Relaxed structures from a DFT study of Ru(Me-amd)(CO)2 adsorbed on Ru(10-15) precovered with 17.7 Si per nm²

They can include metastable forms and reference structures, such as a clean host or a free molecule. Learned potentials proposed many of the starting structures, and made any amorphous part.

A slab (C6H9N2O2Ru101Si30), relaxed in rev-vdW-DF2 with the first 50 atoms held:
150
Lattice="14.2115 0 0 -6.4626 11.9131 0 0 0 27.5" pbc="T T F"
Ru 7.378 0.919 6
Ru 6.086 3.301 6
Ru 4.793 5.684 6
Ru 3.501 8.067 6
Ru 2.208 10.449 6
Ru 0.273 0.148 6.134
Ru -1.02 2.53 6.134
Ru -2.312 4.913 6.134
Ru -3.605 7.296 6.134
Ru -4.897 9.678 6.134
Ru 4.793 1.058 6.803
Ru 3.501 3.441 6.803
Ru 2.208 5.824 6.803
Ru 0.916 8.206 6.803
Ru -0.377 10.589 6.803
Ru 11.899 0.287 6.937
Ru 10.607 2.67 6.937
Ru 9.314 5.053 6.937
Ru 8.022 7.435 6.937
Ru 6.729 9.818 6.937
Ru 2.208 1.198 7.607
Ru 0.916 3.581 7.607
Ru -0.377 5.963 7.607
Ru -1.669 8.346 7.607
Ru -2.962 10.729 7.607
Ru 9.314 0.427 7.741
Ru 8.022 2.81 7.741
Ru 6.729 5.192 7.741
Ru 5.437 7.575 7.741
Ru 4.144 9.957 7.741
Ru -0.377 1.338 8.41
Ru -1.669 3.72 8.41
Ru -2.962 6.103 8.41
Ru -4.254 8.485 8.41
Ru -5.547 10.868 8.41
Ru 6.729 0.567 8.544
Ru 5.437 2.949 8.544
Ru 4.144 5.332 8.544
Ru 2.852 7.714 8.544
Ru 1.559 10.097 8.544
Ru 11.25 1.477 9.214
Ru 9.957 3.86 9.214
Ru 8.665 6.242 9.214
Ru 7.372 8.625 9.214
Ru 6.08 11.008 9.214
Ru 4.144 0.706 9.348
Ru 2.852 3.089 9.348
Ru 1.559 5.471 9.348
Ru 0.267 7.854 9.348
Ru -1.026 10.237 9.348
Ru 8.63 1.603 9.98
Ru 7.352 3.987 9.992
Ru 6.04 6.365 9.997
Ru 4.752 8.755 10.001
Ru 3.478 11.131 9.993
Ru 1.551 0.836 10.134
Ru 0.28 3.232 10.134
Ru -1.014 5.618 10.128
Ru -2.3 7.995 10.128
Ru -3.608 10.389 10.139
Ru 6.066 1.736 10.812
Ru 4.776 4.159 10.819
Ru 3.48 6.524 10.84
Ru 0.879 11.278 10.824
Ru 11.872 3.376 10.947
Ru 9.302 8.118 10.944
Ru 2.203 8.885 10.86
Ru 13.175 0.957 10.966
Ru 10.576 5.75 10.959
Ru 7.99 10.526 10.973
Ru 3.484 1.889 11.547
Ru 2.21 4.295 11.593
Ru 0.946 6.659 11.584
Ru 6.684 8.248 11.634
Ru -0.354 9.057 11.586
Ru -1.669 11.421 11.596
Ru 10.541 1.12 11.654
Ru 9.286 3.47 11.671
Ru 7.972 5.881 11.656
Ru 5.414 10.645 11.694
Ru -0.403 4.402 12.441
Ru -2.97 9.179 12.419
Ru 0.882 2.023 12.45
Ru -1.702 6.797 12.464
Ru -4.272 11.567 12.522
Ru 7.98 1.26 12.578
Ru 6.72 3.638 12.626
Ru 2.85 10.829 12.636
Ru 5.487 6.041 12.759
Ru 4.18 8.454 12.755
Ru 12.458 2.169 13.213
Ru 8.602 9.27 13.208
Ru 11.22 4.56 13.295
Ru 9.872 6.933 13.304
Ru 4.104 3.751 13.358
Ru 5.366 1.387 13.461
Ru 7.306 11.686 13.465
Ru 1.512 8.51 13.555
Si 11.321 0.075 13.72
Si 8.823 4.744 13.669
Ru 0.187 10.866 13.721
Si 10.084 2.418 13.821
Si 7.451 7.172 13.777
Si 6.25 9.445 13.758
Si 2.811 1.581 13.865
Si 1.555 3.899 13.949
Si 0.261 6.289 13.854
Si -0.987 8.704 13.9
Si -2.33 11.048 13.947
Ru 2.657 6.008 14.014
Si 8.584 0.072 14.646
Si 7.162 2.349 14.648
Si 6.478 4.863 14.699
Si 4.688 7.214 14.7
Si 3.486 9.732 14.668
Si 0.097 1.92 14.78
Si -1.083 3.993 14.81
Si -2.419 6.656 14.806
Si -3.65 8.802 14.76
Si -4.891 10.913 14.812
Si 4.164 2.133 15.636
Si 4.305 4.545 15.566
Si 5.801 10.849 15.611
Si 5.52 0.002 15.694
Si 8.513 6.041 15.688
Si 1.297 9.897 15.739
Si 1.659 7.435 15.77
Si 11.179 4.702 15.944
Si 9.13 1.968 16.024
Si 0.088 0.086 16.275
Ru 3.746 6.576 16.78
H -0.641 8.637 17.009
N 0.566 6.926 17.115
H -1.555 7.153 17.345
C -0.611 7.682 17.552
C 3.652 8.261 17.679
N 2.218 5.489 17.89
C 0.955 5.846 17.864
C 5.245 6.087 17.863
H 2.227 3.368 18.093
O 3.705 9.214 18.331
H 0.005 4.009 18.428
H -1.102 5.39 18.363
O 6.146 5.845 18.544
C 2.568 4.273 18.627
C -0.088 5.084 18.637
H -0.544 7.911 18.628
H 3.655 4.207 18.726
H 2.127 4.269 19.636
H 0.042 5.222 19.723

A slab (C6H9N2O2Ru101Si30), relaxed in rev-vdW-DF2 with the first 50 atoms held:
150
Lattice="14.2115 0 0 -6.4626 11.9131 0 0 0 27.5" pbc="T T F"
Ru 7.378 0.919 6
Ru 6.086 3.301 6
Ru 4.793 5.684 6
Ru 3.501 8.067 6
Ru 2.208 10.449 6
Ru 0.273 0.148 6.134
Ru -1.02 2.53 6.134
Ru -2.312 4.913 6.134
Ru -3.605 7.296 6.134
Ru -4.897 9.678 6.134
Ru 4.793 1.058 6.803
Ru 3.501 3.441 6.803
Ru 2.208 5.824 6.803
Ru 0.916 8.206 6.803
Ru -0.377 10.589 6.803
Ru 11.899 0.287 6.937
Ru 10.607 2.67 6.937
Ru 9.314 5.053 6.937
Ru 8.022 7.435 6.937
Ru 6.729 9.818 6.937
Ru 2.208 1.198 7.607
Ru 0.916 3.581 7.607
Ru -0.377 5.963 7.607
Ru -1.669 8.346 7.607
Ru -2.962 10.729 7.607
Ru 9.314 0.427 7.741
Ru 8.022 2.81 7.741
Ru 6.729 5.192 7.741
Ru 5.437 7.575 7.741
Ru 4.144 9.957 7.741
Ru -0.377 1.338 8.41
Ru -1.669 3.72 8.41
Ru -2.962 6.103 8.41
Ru -4.254 8.485 8.41
Ru -5.547 10.868 8.41
Ru 6.729 0.567 8.544
Ru 5.437 2.949 8.544
Ru 4.144 5.332 8.544
Ru 2.852 7.714 8.544
Ru 1.559 10.097 8.544
Ru 11.25 1.477 9.214
Ru 9.957 3.86 9.214
Ru 8.665 6.242 9.214
Ru 7.372 8.625 9.214
Ru 6.08 11.008 9.214
Ru 4.144 0.706 9.348
Ru 2.852 3.089 9.348
Ru 1.559 5.471 9.348
Ru 0.267 7.854 9.348
Ru -1.026 10.237 9.348
Ru 8.635 1.593 10.023
Ru 7.352 3.98 9.998
Ru 6.048 6.368 10
Ru 4.755 8.762 9.986
Ru 3.474 11.131 10.008
Ru 1.558 0.838 10.125
Ru 0.28 3.228 10.129
Ru -1.022 5.617 10.128
Ru -2.316 7.99 10.124
Ru -3.615 10.385 10.14
Ru 6.089 1.74 10.827
Ru 4.785 4.151 10.804
Ru 3.479 6.518 10.838
Ru 2.191 8.905 10.824
Ru 11.874 3.374 10.95
Ru 0.907 11.293 10.854
Ru 13.179 0.964 10.961
Ru 10.584 5.747 10.963
Ru 9.291 8.12 10.951
Ru 7.998 10.519 10.97
Ru 3.483 1.884 11.551
Ru 2.22 4.285 11.574
Ru 0.911 6.644 11.58
Ru 6.67 8.263 11.649
Ru -0.391 9.039 11.566
Ru -1.688 11.411 11.569
Ru 10.564 1.107 11.682
Ru 9.294 3.485 11.672
Ru 7.985 5.878 11.655
Ru 5.409 10.633 11.726
Ru 0.904 2.027 12.437
Ru -0.392 4.417 12.434
Ru -2.987 9.175 12.428
Ru -1.697 6.804 12.477
Ru -4.258 11.57 12.513
Ru 6.711 3.64 12.635
Ru 4.128 8.427 12.596
Ru 8.013 1.28 12.733
Ru 5.488 6.056 12.7
Ru 2.891 10.801 12.717
Ru 12.494 2.176 13.215
Ru 8.549 9.251 13.233
Ru 11.217 4.566 13.312
Ru 9.89 6.929 13.293
Ru 5.361 1.359 13.395
Ru 4.131 3.775 13.359
Ru 1.489 8.501 13.418
Ru 7.326 11.688 13.353
Ru 0.178 10.873 13.467
Si 8.79 4.723 13.696
Ru 2.786 6.092 13.675
Si 11.362 0.072 13.809
Si 10.117 2.422 13.772
Si 7.475 7.127 13.759
Si 2.878 1.59 13.901
Si 1.604 3.937 13.913
Si 0.235 6.262 13.92
Si -0.998 8.703 13.939
Si 6.181 9.482 13.868
Si -2.342 11.031 13.945
Si 4.667 7.253 14.619
Si 0.177 1.985 14.736
Si 6.264 4.926 14.746
Si 3.233 9.474 14.748
Si 6.794 2.526 14.819
Si -1.066 4.022 14.807
Si -3.719 8.819 14.766
Si -4.926 10.925 14.765
Si 1.992 11.666 14.779
Si -2.41 6.749 14.862
Si 3.945 4.875 15.557
Si -0.896 11.872 15.618
Si 8.875 1.867 15.731
Si 4.272 2.352 15.657
Si 8.419 5.949 15.706
Si 1.578 7.069 15.658
Si 0.767 9.597 15.663
Si 11.229 4.778 15.972
Si 5.618 11.329 15.972
Si 0.123 0.175 16.153
Ru 5.138 8.947 16.325
C 6.916 8.98 17.015
H 12.216 1.931 17.101
C 4.937 7.372 17.431
O 7.995 8.962 17.431
N 11.309 0.081 17.47
C 11.602 1.456 17.879
N 3.915 9.925 17.888
H 10.691 2.065 17.975
H 2.628 8.265 17.999
C 4.025 11.198 18.198
O 4.975 6.573 18.262
C 2.924 9.124 18.611
H 12.175 1.485 18.821
H 2.008 9.693 18.821
H 8.677 0.118 18.988
C 3.237 11.798 19.332
H 3.339 8.745 19.562
H 10.15 0.814 19.691
H 3.158 11.101 20.174

A slab (C6H9N2O2Ru101Si30), relaxed in rev-vdW-DF2 with the first 50 atoms held:
150
Lattice="14.2115 0 0 -6.4626 11.9131 0 0 0 27.5" pbc="T T F"
Ru 7.378 0.919 6
Ru 6.086 3.301 6
Ru 4.793 5.684 6
Ru 3.501 8.067 6
Ru 2.208 10.449 6
Ru 0.273 0.148 6.134
Ru -1.02 2.53 6.134
Ru -2.312 4.913 6.134
Ru -3.605 7.296 6.134
Ru -4.897 9.678 6.134
Ru 4.793 1.058 6.803
Ru 3.501 3.441 6.803
Ru 2.208 5.824 6.803
Ru 0.916 8.206 6.803
Ru -0.377 10.589 6.803
Ru 11.899 0.287 6.937
Ru 10.607 2.67 6.937
Ru 9.314 5.053 6.937
Ru 8.022 7.435 6.937
Ru 6.729 9.818 6.937
Ru 2.208 1.198 7.607
Ru 0.916 3.581 7.607
Ru -0.377 5.963 7.607
Ru -1.669 8.346 7.607
Ru -2.962 10.729 7.607
Ru 9.314 0.427 7.741
Ru 8.022 2.81 7.741
Ru 6.729 5.192 7.741
Ru 5.437 7.575 7.741
Ru 4.144 9.957 7.741
Ru -0.377 1.338 8.41
Ru -1.669 3.72 8.41
Ru -2.962 6.103 8.41
Ru -4.254 8.485 8.41
Ru -5.547 10.868 8.41
Ru 6.729 0.567 8.544
Ru 5.437 2.949 8.544
Ru 4.144 5.332 8.544
Ru 2.852 7.714 8.544
Ru 1.559 10.097 8.544
Ru 11.25 1.477 9.214
Ru 9.957 3.86 9.214
Ru 8.665 6.242 9.214
Ru 7.372 8.625 9.214
Ru 6.08 11.008 9.214
Ru 4.144 0.706 9.348
Ru 2.852 3.089 9.348
Ru 1.559 5.471 9.348
Ru 0.267 7.854 9.348
Ru -1.026 10.237 9.348
Ru 8.628 1.602 10.008
Ru 7.35 3.988 9.996
Ru 6.047 6.355 9.991
Ru 4.752 8.76 9.992
Ru 3.472 11.131 9.994
Ru 1.552 0.841 10.147
Ru 0.278 3.217 10.122
Ru -1.026 5.625 10.118
Ru -2.313 7.984 10.136
Ru -3.624 10.374 10.14
Ru 6.074 1.736 10.821
Ru 4.775 4.145 10.808
Ru 2.186 8.893 10.846
Ru 0.909 11.289 10.836
Ru 11.882 3.375 10.92
Ru 3.482 6.516 10.852
Ru 9.295 8.101 10.946
Ru 13.174 0.966 10.982
Ru 10.573 5.761 10.996
Ru 7.984 10.531 10.959
Ru 3.484 1.884 11.568
Ru 2.2 4.282 11.574
Ru 0.926 6.667 11.577
Ru 6.677 8.248 11.629
Ru -0.372 9.048 11.561
Ru -1.703 11.414 11.568
Ru 10.558 1.123 11.656
Ru 9.285 3.491 11.669
Ru 7.994 5.88 11.665
Ru 5.408 10.639 11.687
Ru -0.378 4.427 12.366
Ru -2.986 9.162 12.443
Ru 0.907 2.042 12.516
Ru -1.688 6.798 12.521
Ru -4.283 11.565 12.511
Ru 6.717 3.633 12.628
Ru 4.157 8.414 12.639
Ru 7.998 1.267 12.671
Ru 5.458 6.029 12.702
Ru 2.869 10.82 12.689
Ru 12.468 2.203 13.234
Ru 8.572 9.265 13.193
Ru 11.238 4.554 13.283
Ru 5.375 1.356 13.445
Ru 4.129 3.749 13.363
Ru 0.207 10.93 13.417
Ru 7.264 11.644 13.443
Ru 9.918 6.9 13.539
Ru 1.472 8.533 13.643
Si 11.309 0.112 13.72
Si 8.757 4.74 13.68
Si 7.46 7.157 13.732
Si 10.084 2.424 13.765
Ru 2.821 6.089 13.785
Si 6.195 9.404 13.787
Si 2.842 1.543 13.941
Si 1.651 3.904 13.939
Si 0.334 6.338 13.899
Si -0.934 8.746 13.915
Si -2.355 11 13.9
Si -1.031 4.158 14.672
Si 4.886 7.272 14.716
Si 3.509 9.659 14.712
Si -0.011 1.759 14.757
Si 6.977 2.458 14.76
Si 6.271 4.844 14.752
Si -3.792 8.919 14.796
Si -4.97 10.981 14.794
Si 2.059 11.769 14.758
Si -2.257 7.055 15.006
Si 3.963 4.764 15.534
Si 2.589 7.604 15.541
Si 4.345 2.236 15.627
Si 10.6 5.194 15.563
Si 5.736 10.91 15.599
Si -1.038 11.756 15.646
Si 0.757 9.94 15.69
Si 9.041 1.916 15.85
Si 8.275 6.038 15.766
Ru 0.965 5.005 15.988
Si 0.049 0.051 16.362
C 2.707 4.751 17.089
C 0.205 3.812 17.22
N 2.506 7.674 17.311
N 0.443 6.626 17.44
H 4.555 8.044 17.521
H -1.477 5.788 17.604
C 1.297 7.484 17.936
O -0.246 3.12 18.033
C -0.851 6.519 18.12
H -1.395 7.478 18.116
C 3.624 8.263 18.06
H 3.534 9.359 18.155
O 2.925 4.635 18.255
H 3.689 7.804 19.057
H -0.013 8.707 19.114
H -0.72 6.192 19.166
C 0.995 8.275 19.178
H 1.704 9.094 19.328
H 1.017 7.62 20.065

A slab (C6H9N2O2Ru101Si30), relaxed in rev-vdW-DF2 with the first 50 atoms held:
150
Lattice="14.2115 0 0 -6.4626 11.9131 0 0 0 27.5" pbc="T T F"
Ru 7.378 0.919 6
Ru 6.086 3.301 6
Ru 4.793 5.684 6
Ru 3.501 8.067 6
Ru 2.208 10.449 6
Ru 0.273 0.148 6.134
Ru -1.02 2.53 6.134
Ru -2.312 4.913 6.134
Ru -3.605 7.296 6.134
Ru -4.897 9.678 6.134
Ru 4.793 1.058 6.803
Ru 3.501 3.441 6.803
Ru 2.208 5.824 6.803
Ru 0.916 8.206 6.803
Ru -0.377 10.589 6.803
Ru 11.899 0.287 6.937
Ru 10.607 2.67 6.937
Ru 9.314 5.053 6.937
Ru 8.022 7.435 6.937
Ru 6.729 9.818 6.937
Ru 2.208 1.198 7.607
Ru 0.916 3.581 7.607
Ru -0.377 5.963 7.607
Ru -1.669 8.346 7.607
Ru -2.962 10.729 7.607
Ru 9.314 0.427 7.741
Ru 8.022 2.81 7.741
Ru 6.729 5.192 7.741
Ru 5.437 7.575 7.741
Ru 4.144 9.957 7.741
Ru -0.377 1.338 8.41
Ru -1.669 3.72 8.41
Ru -2.962 6.103 8.41
Ru -4.254 8.485 8.41
Ru -5.547 10.868 8.41
Ru 6.729 0.567 8.544
Ru 5.437 2.949 8.544
Ru 4.144 5.332 8.544
Ru 2.852 7.714 8.544
Ru 1.559 10.097 8.544
Ru 11.25 1.477 9.214
Ru 9.957 3.86 9.214
Ru 8.665 6.242 9.214
Ru 7.372 8.625 9.214
Ru 6.08 11.008 9.214
Ru 4.144 0.706 9.348
Ru 2.852 3.089 9.348
Ru 1.559 5.471 9.348
Ru 0.267 7.854 9.348
Ru -1.026 10.237 9.348
Ru 8.616 1.589 10.009
Ru 7.347 3.985 9.996
Ru 6.051 6.351 9.994
Ru 4.749 8.757 9.995
Ru 3.468 11.13 10
Ru 1.548 0.845 10.138
Ru 0.279 3.218 10.117
Ru -1.027 5.618 10.11
Ru -2.332 7.989 10.13
Ru -3.616 10.382 10.138
Ru 4.781 4.143 10.821
Ru 3.475 6.51 10.846
Ru 2.2 8.902 10.828
Ru 6.086 1.744 10.853
Ru 11.865 3.377 10.946
Ru 9.292 8.103 10.946
Ru 0.892 11.288 10.859
Ru 13.174 0.958 10.976
Ru 10.567 5.733 10.973
Ru 7.99 10.522 10.972
Ru -0.389 9.035 11.55
Ru 10.548 1.112 11.646
Ru 3.473 1.892 11.565
Ru 9.303 3.46 11.64
Ru 2.208 4.284 11.572
Ru 0.897 6.659 11.561
Ru 6.687 8.261 11.618
Ru -1.695 11.411 11.576
Ru 8.017 5.904 11.672
Ru 5.403 10.638 11.685
Ru -0.4 4.42 12.367
Ru 0.887 2.031 12.489
Ru -1.7 6.781 12.461
Ru -2.998 9.151 12.47
Ru -4.287 11.568 12.492
Ru 4.162 8.407 12.65
Ru 6.725 3.655 12.718
Ru 5.449 6.034 12.674
Ru 2.865 10.813 12.72
Ru 7.995 1.26 12.75
Ru 12.481 2.168 13.213
Ru 8.571 9.287 13.233
Ru 5.338 1.375 13.425
Ru 4.1 3.783 13.402
Ru 1.525 8.521 13.435
Ru 11.227 4.521 13.519
Ru 7.278 11.655 13.453
Si 8.799 4.676 13.563
Ru 0.15 10.855 13.559
Si 11.308 0.095 13.715
Si 7.4 7.184 13.693
Si 10.095 2.364 13.762
Ru 2.798 6.123 13.824
Si -1.028 8.697 13.848
Si 6.191 9.43 13.779
Si 2.803 1.589 13.927
Si 1.57 4.009 13.891
Si 0.404 6.38 13.921
Ru 9.764 6.888 13.889
Si -2.344 11.051 13.936
Si -0.876 3.961 14.729
Si 4.836 7.224 14.736
Si 3.589 9.606 14.701
Si 0.065 1.792 14.794
Si 6.895 2.45 14.821
Si 6.182 4.886 14.773
Si -1.779 6.185 14.827
Si -3.747 8.987 14.778
Si -4.922 11.035 14.809
Si 1.997 11.646 14.848
Si 5.555 0.074 15.619
Si 4.231 2.35 15.641
Si 0.92 9.593 15.606
Si 5.732 10.92 15.607
Si 3.945 4.862 15.688
Si 10.298 5.111 15.693
Si 8.165 6.042 15.715
Si 2.473 7.71 15.742
Si 8.975 1.824 15.811
C -1.472 8.451 15.754
Si 0.048 0.066 16.377
Ru -3.006 7.334 16.44
O -0.548 8.963 16.529
N 7.791 6.764 17.303
N 9.562 8.271 17.598
H 6.658 5.036 17.711
H 5.725 6.536 17.874
C 8.346 7.883 17.878
H -3.12 9.681 17.919
C 6.713 6.08 18.047
C -2.068 6.912 18.03
H -4.749 10.359 18.073
C -4.133 9.468 18.279
H 6.43 8.427 18.73
H 7.642 9.723 18.74
C 7.495 8.643 18.866
O -1.47 6.655 18.987
H 6.938 6.072 19.122
H -4.086 9.311 19.369
H 7.773 8.394 19.903

A slab (Ru100Si30), relaxed in rev-vdW-DF2 with the first 50 atoms held:
130
Lattice="14.2115 0 0 -6.4626 11.9131 0 0 0 27.5" pbc="T T F"
Ru 7.378 0.919 6
Ru 6.086 3.301 6
Ru 4.793 5.684 6
Ru 3.501 8.067 6
Ru 2.208 10.449 6
Ru 0.273 0.148 6.134
Ru -1.02 2.53 6.134
Ru -2.312 4.913 6.134
Ru -3.605 7.296 6.134
Ru -4.897 9.678 6.134
Ru 4.793 1.058 6.803
Ru 3.501 3.441 6.803
Ru 2.208 5.824 6.803
Ru 0.916 8.206 6.803
Ru -0.377 10.589 6.803
Ru 11.899 0.287 6.937
Ru 10.607 2.67 6.937
Ru 9.314 5.053 6.937
Ru 8.022 7.435 6.937
Ru 6.729 9.818 6.937
Ru 2.208 1.198 7.607
Ru 0.916 3.581 7.607
Ru -0.377 5.963 7.607
Ru -1.669 8.346 7.607
Ru -2.962 10.729 7.607
Ru 9.314 0.427 7.741
Ru 8.022 2.81 7.741
Ru 6.729 5.192 7.741
Ru 5.437 7.575 7.741
Ru 4.144 9.957 7.741
Ru -0.377 1.338 8.41
Ru -1.669 3.72 8.41
Ru -2.962 6.103 8.41
Ru -4.254 8.485 8.41
Ru -5.547 10.868 8.41
Ru 6.729 0.567 8.544
Ru 5.437 2.949 8.544
Ru 4.144 5.332 8.544
Ru 2.852 7.714 8.544
Ru 1.559 10.097 8.544
Ru 11.25 1.477 9.214
Ru 9.957 3.86 9.214
Ru 8.665 6.242 9.214
Ru 7.372 8.625 9.214
Ru 6.08 11.008 9.214
Ru 4.144 0.706 9.348
Ru 2.852 3.089 9.348
Ru 1.559 5.471 9.348
Ru 0.267 7.854 9.348
Ru -1.026 10.237 9.348
Ru 8.634 1.604 9.983
Ru 7.351 3.988 10.005
Ru 6.052 6.357 9.996
Ru 4.762 8.76 9.999
Ru 3.473 11.131 10.007
Ru 1.559 0.842 10.128
Ru 0.275 3.232 10.132
Ru -1.031 5.61 10.129
Ru -2.303 7.989 10.12
Ru -3.599 10.391 10.129
Ru 6.07 1.746 10.814
Ru 4.762 4.136 10.835
Ru 3.491 6.518 10.821
Ru 2.201 8.918 10.827
Ru 0.887 11.265 10.832
Ru 10.59 5.731 10.946
Ru 9.293 8.133 10.927
Ru 13.181 0.959 10.966
Ru 11.867 3.375 10.954
Ru 7.99 10.517 10.973
Ru 3.482 1.906 11.573
Ru 2.218 4.278 11.587
Ru 0.892 6.656 11.554
Ru -0.368 9.056 11.579
Ru -1.659 11.43 11.598
Ru 10.547 1.118 11.661
Ru 9.263 3.479 11.706
Ru 7.974 5.871 11.682
Ru 6.693 8.229 11.652
Ru 5.421 10.653 11.693
Ru 0.895 2.027 12.438
Ru -2.963 9.18 12.398
Ru -0.404 4.407 12.457
Ru -1.701 6.79 12.483
Ru -4.277 11.547 12.475
Ru 7.997 1.246 12.582
Ru 6.73 3.638 12.646
Ru 5.444 6.06 12.659
Ru 4.145 8.416 12.665
Ru 2.899 10.815 12.727
Ru 12.462 2.16 13.217
Ru 9.918 6.938 13.177
Ru 8.614 9.242 13.227
Ru 11.174 4.551 13.324
Ru 5.369 1.378 13.439
Ru 2.778 6.156 13.43
Ru 1.52 8.526 13.409
Ru 7.337 11.68 13.426
Ru 4.071 3.778 13.619
Si 11.323 0.062 13.745
Si 6.252 9.447 13.732
Si 10.078 2.4 13.844
Si 8.775 4.804 13.817
Ru 0.121 10.83 13.815
Si 2.809 1.535 13.889
Si 1.584 3.936 13.923
Si 0.236 6.277 13.883
Si 7.495 7.097 13.864
Si -1.008 8.686 13.925
Si -2.316 11.066 13.96
Si 7.237 2.357 14.613
Si 8.546 0.008 14.675
Si 6.01 4.818 14.677
Si 4.605 7.171 14.719
Si -3.656 8.779 14.717
Si 3.44 9.506 14.746
Si 0.135 1.878 14.764
Si -1.068 3.954 14.806
Si -2.478 6.67 14.847
Si -4.777 10.915 14.799
Si 1.552 6.96 15.641
Si 5.825 10.834 15.588
Si 5.816 0.379 15.678
Si 4.075 2.251 15.691
Si 3.5 5.201 15.703
Si 1.233 9.487 15.733
Si 7.882 5.726 15.89
Si 11.285 4.702 16.025
Si 9.127 1.906 16.063
Si 0.126 0.029 16.213
